{"compound": "diamond-cubic Ge", "space_group": "Fd-3m", "method": "HSE06", "remark": "of the electrons alone, at long wavelengths", "refractive index": 3.98, "birefringence": 0.000, "experiment": "refractive index 4 (diamond, 300 K)"}